| crystal | space group | case | functional | remark | result |
|---|---|---|---|---|---|
| CaH2PbO2Br2 | Cm | Te_Br defect (site 2 of 2), 1 in 8 | r²SCAN+rVV10 | - | total spin moment per cell 1 μB; largest atomic spin magnetic moment 0.501 μB |
| Cd9Al2Zn13O24 | P31m | middle pair | LDA | doubtful | total spin moment per cell 0.000 μB |
| NaGeP | R3m | neutral V_P defect, 48-atom cell | LDA | doubtful | total spin moment per cell 0.497 μB; largest atomic spin magnetic moment 0.088 μB |
| BS2 | P21/c | Zn substituting for B (site 2 of 2), 1 in 8 | r²SCAN+D3(BJ)-ATM | - | total spin moment per cell 1 μB; largest atomic spin magnetic moment 0.259 μB |
| phenacite-type Ge3N4 | - | Ag_Ge defect, 8.33% Ag | GGA-PBEsol | - | total spin moment per cell 1 μB; largest atomic spin magnetic moment 0.160 μB |
| Al6C3N2 | R-3m | Sn_Al defect (next to 1 C and 3 N), 1 in 24 | HSEsol | doubtful | total spin moment per cell 0.500 μB; largest atomic spin magnetic moment 0.015 μB |
| Hg4SSe3 | Pmn2_1 | As_Se defect (site 1 of 2), 1 in 12 | r²SCAN+D3(BJ) | doubtful | total spin moment per cell 0.462 μB; largest atomic spin magnetic moment 0.080 μB |
| MgHOF | Pnma | N_O defect, 1 in 8 | GGA-PBEsol | - | total spin moment per cell 1 μB; largest atomic spin magnetic moment 0.556 μB |
| Sr3CaFe4O12 | P4/mmm | neutral V_Sr defect (site 2 of 3), 40-atom cell | r²SCAN | doubtful | total spin moment per cell 29.98 μB |
| TeO3 | R-3c | Mn_Te defect, 12.5% Mn | MS0 | - | total spin moment per cell 1 μB; largest atomic spin magnetic moment 2.255 μB |
| Al7P4As3 | P1 | neutral V_P defect (site 2 of 2), 28-atom cell | r²SCAN | - | total spin moment per cell 0.999 μB; largest atomic spin magnetic moment 0.052 μB |
| diamond-cubic Ge | - | vanadium on a lattice site, 1 in 54 | r²SCAN | doubtful: the moment doesn't fit the electron count, so bands are partly filled on this k-mesh | total spin moment per cell 2.575 μB; largest atomic spin magnetic moment 2.040 μB |
| CuMnGaS3 | P1 | neutral V_S defect (next to 1 Cu, 1 Ga and 2 Mn), 36-atom cell | SOGGA | - | total spin moment per cell 0.001 μB; largest atomic spin magnetic moment 4.041 μB |
| wolframite-type ScNbO4 | P2/c | Hf_Sc defect, 1 in 4 | BLYP | - | total spin moment per cell 0.983 μB; largest atomic spin magnetic moment 0.461 μB |
| wolframite-type ScTaO4 | P2/c | Mo_Ta defect, 1 in 4 | GGA-PBEsol | - | total spin moment per cell 1 μB; largest atomic spin magnetic moment 0.520 μB |
| Na2CaGeBr6 | R3 | Se_Br defect (site 1 of 2), 1 in 18 | mBEEF | - | total spin moment per cell 1 μB; largest atomic spin magnetic moment 0.248 μB |